DFT results

[La(OH)2(H2O)5]⁺ cation in water, distorted pentagonal bipyramidal, singlet
functional: B3LYP-D4/C-PCM with no outer waters
shortest distance from La to a coordinated hydroxide oxygen: 2.301 Å
longest La–O(hydroxo) distance: 2.429 Å
d_min(La–OH2): 2.635 Å
maximum La–O distance to coordinated water: 2.783 Å